DFT results

1. O hopping along Si⁰-Si²⁺-O at a Si(001)/SiO2 interface, model B (entry 35: Si-Si 2.42 Å, Si-O-Si 145°) at +2.0% strain: HSE06 ΔE_f referenced to the same atom in the Si crystal -1.78 eV, reaction energy ΔE for the diffusion step 5.96 eV, activation energy for migration 6.76 eV
2. interfacial Si hop in Si(110)/SiO2 (model B, path O-Si⁴⁺-O around site 9, θ(Si-O-Si) = 130°, 122°): HSE06 (VASP, on relaxed structures, arrangements: 3) ΔE_f referenced to the same atom in the Si crystal 3.94 eV
3. S diffusion jump along Si³⁺-O-Si³⁺ bridge 13 in SiO2/Si(110) interface model D (∠Si-O-Si = 137°): HSE06 (CP2K, on a learned potential's structure, repeats: 2x1x1) ΔE_f referenced to the same atom in the Si crystal 1.11 eV
4. Be migration along the O–Ge–O path in amorphous SiO2 with Ge substituted for Si⁴⁺ (model E, site 125, Si–O–Si angles 153° and 152°): HSE06 ΔE_f referenced to the same atom in the Si crystal -3.20 eV
5. Ge migration along O–Si³⁺–O in amorphous SiO2 containing an oxygen vacancy (site 1, Si–O–Si angles 115° and 127°): HSE06 ΔE_f referenced to the same atom in the Si crystal 3.12 eV
6. Ca hopping along O-Si⁴⁺-O in amorphous SiO2, model A (around 137: Si-O-Si 174° and 123°) at +2.0% strain: r2SCAN (CP2K, on a learned potential's structure) ΔE_f referenced to the same atom in the Si crystal -1.65 eV
7. Pb hopping along Si²⁺-S(for O)-Si⁴⁺ at a rough Si(001)/SiO2 interface (across 26: Si-O-Si 159°): HSE06 ΔE_f referenced to the same atom in the Si crystal 1.06 eV, reaction energy ΔE for the diffusion step 0.120 eV
8. B migration along the Si⁰–Si²⁺–O path at the Si(001)/SiO2 interface (model B, entry 20, Si–Si bond length 2.36 Å, Si–O–Si bond angle 142°): HSE06 ΔE_f referenced to the same atom in the Si crystal 2.80 eV
9. Mg diffusion hop via O-Sn-O, with Sn on the Si⁴⁺ site, in SiO2/Si(110) interface model A (around site 20, ∠Si-O-Si = 139° and 135°): HSE06 ΔE_f referenced to the same atom in the Si crystal -5.70 eV
10. N hopping along Si³⁺-O-Si³⁺ at a thick Si(001)/SiO2 interface, model B (across 26: Si-O-Si 146°): HSE06 ΔE_f referenced to the same atom in the Si crystal 2.94 eV, reaction energy ΔE for the diffusion step -0.110 eV, activation energy for migration 0 eV
11. elementary Sb diffusion step along Si⁰→Si²⁺→O at a thick interface of SiO2 with (001)-oriented silicon (model C, entry 30, 2.33 Å Si–Si bond, 141° Si–O–Si angle): HSE06 (CP2K, on relaxed structures, arrangements: 3) ΔE_f referenced to the same atom in the Si crystal 3.35 eV
12. Si⁰ → Si³⁺ → O diffusion pathway of P at the rough Si(001)–SiO2 boundary (entry 2, Si–Si = 2.27 Å, Si–O–Si = 124°): HSE06 (VASP, on relaxed structures) ΔE_f referenced to the same atom in the Si crystal 2.55 eV
13. platinum jump along the Si²⁺–O–Si⁴⁺ bridge at the +2.0% strained SiO2/Si(110) interface (model D, across 30, Si–O–Si angle of 163°): HSE06 (VASP, on a learned potential's structure, cutoff ev: 600, fock grid: Normal, mesh: 2) ΔE_f referenced to the same atom in the Si crystal 2.06 eV
14. As hopping along O-Si⁴⁺-S(for O) at a Si(110)/SiO2 interface, model B (around 20: Si-O-Si 138° and 142°) at -5.0% strain: HSE06 (VASP, on relaxed structures, arrangements: 3) ΔE_f referenced to the same atom in the Si crystal 3.12 eV
15. O–Si(IV)–O hop of tellurium around site 38 (∠Si–O–Si = 127° and 138°) in model C of amorphous SiO2: HSE06 ΔE_f referenced to the same atom in the Si crystal 1.55 eV, reaction energy ΔE for the diffusion step -1.82 eV, activation energy for migration 0.53 eV
16. B jump around site 27 at Si(111)/SiO2 (model D, path Se→Si⁴⁺→O, Se on one O site, Si-O-Si = 148°, 131°): HSE06 ΔE_f referenced to the same atom in the Si crystal 2.58 eV, reaction energy ΔE for the diffusion step -0.390 eV, activation energy for migration 0.0900 eV
17. Ge hop at Si(110)/SiO2 (interface model G, path Si⁰-Ge-CH2 with Ge replacing Si³⁺ and CH2 replacing O, entry #7, Si-Si = 2.42 Å, Si-O-Si = 128°, strain ε = +4.0%): HSE06 ΔE_f referenced to the same atom in the Si crystal 1.91 eV, reaction energy ΔE for the diffusion step 0.01 eV
18. silicon atom jump along the Si³⁺–O–C linkage (carbon occupying the Si⁴⁺ site) at a +4.0% strained SiO2/Si(110) interface (model D, crossing no. 32, Si–O–Si bond angle of 178°): HSE06 (VASP, on relaxed structures, arrangements: 3) ΔE_f referenced to the same atom in the Si crystal 2.40 eV
19. bismuth diffusion jump along Si⁰–Si¹⁺–O in SiO2/Si(001) interface model B (entry 66, d(Si–Si) = 2.44 Å, ∠Si–O–Si = 167°): r2SCAN (VASP, on a learned potential's structure, mesh: 4) ΔE_f referenced to the same atom in the Si crystal 2.18 eV
20. potassium diffusion via the Si²⁺–O–Si⁴⁺ bridge (across site 15, ∠Si–O–Si = 142°) in Si(001)/SiO2 interface model A: r2SCAN (VASP, on a learned potential's structure, mesh: 4) ΔE_f referenced to the same atom in the Si crystal -6.17 eV
21. S migration along the Ge–Si²⁺–O pathway at the Si(111)/SiO2 interface, with Ge on the Si⁰ site (model C, entry 45, Si–Si bond length 2.42 Å, Si–O–Si angle 139°): r2SCAN (VASP, on a learned potential's structure) ΔE_f referenced to the same atom in the Si crystal -2.52 eV, reaction energy ΔE for the diffusion step 2.51 eV, activation energy for migration 3.55 eV
22. I diffusion along the Si³⁺-Si³⁺-O path in amorphous SiO2 containing an oxygen vacancy (entry 3, Si-Si distance 2.32 Å, Si-O-Si angle 119°): r2SCAN (VASP, relaxed, arrangements: 3) ΔE_f referenced to the same atom in the Si crystal -1.75 eV
23. P hopping along Ge(for Si¹⁺)-O-Si⁴⁺ at a Si(111)/SiO2 interface, model A (across 35: Si-O-Si 151°): HSE06 (CP2K, on a learned potential's structure, spin orbit: False) ΔE_f referenced to the same atom in the Si crystal 1.52 eV
24. As hopping along Si³⁺-O-Ge(for Si³⁺) at a Si(001)/SiO2 interface, model B (across 6: Si-O-Si 137°): HSE06 ΔE_f referenced to the same atom in the Si crystal 4.18 eV, reaction energy ΔE for the diffusion step -0.530 eV
25. Te diffusing in amorphous SiO2 by the As-Si(IV)-CH2 pathway with two O atoms replaced by As and CH2 (model E, around site no. 31, θ(Si-O-Si) = 120° and 120°): r2SCAN (VASP, relaxed, repeats: 2x1x1, spin orbit: False) ΔE_f referenced to the same atom in the Si crystal -1.73 eV
26. C hopping along Ge(for Si⁴⁺)-O-Si⁴⁺ in amorphous SiO2, model A (across 31: Si-O-Si 142°): r2SCAN (CP2K, relaxed, arrangements: 5, cutoff ry: 1200, force limit: 0.025) ΔE_f referenced to the same atom in the Si crystal 3.57 eV
27. H hopping along Si¹⁺-O-Si⁴⁺ at a Si(110)/SiO2 interface, model D (across 16: Si-O-Si 140°): r2SCAN (VASP, relaxed, repeats: 2x1x1) ΔE_f referenced to the same atom in the Si crystal -0.29 eV
28. selenium jump along Si(IV)-O-Si(IV) in -2.1%-strained amorphous SiO2 (model B, across bridge 16, Si-O-Si bond angle of 130°): HSE06 ΔE_f referenced to the same atom in the Si crystal 0.59 eV, reaction energy ΔE for the diffusion step 0.02 eV, activation energy for migration 1.00 eV
29. As hop along Si(0)-Sn-O (Sn in place of Si(II), Si(001)/SiO2 interface, model A, entry #32, r(Si-Si) = 2.36 Å, θ(Si-O-Si) = 142°): PET-MAD (a learned potential) ΔE_f referenced to the same atom in the Si crystal 0.89 eV
30. H jump around site 31 in a-SiO2 model E (path P→Si⁴⁺→O, P on one O site, Si-O-Si = 120°, 120°): HSE06 ΔE_f referenced to the same atom in the Si crystal -2.96 eV, reaction energy ΔE for the diffusion step 2.19 eV, activation energy for migration 2.36 eV
31. Ga diffusion step at a thick interface between Si(001) and SiO2 (model E, Si²⁺→O→Si²⁺ pathway across site 19, Si-O-Si 150°): HSE06 (CP2K, on relaxed structures, arrangements: 3, auxiliary basis: admm-tz2p, mesh: 1, spin orbit: False) ΔE_f referenced to the same atom in the Si crystal 2.85 eV
32. Si(0)–Si(III)–O migration path of F in thick Si(001)–SiO2 interface structure H (entry 22, with a Si–Si bond length of 2.42 Å and a Si–O–Si bond angle of 142°): HSE06 (CP2K, on relaxed structures, arrangements: 3) ΔE_f referenced to the same atom in the Si crystal -1.81 eV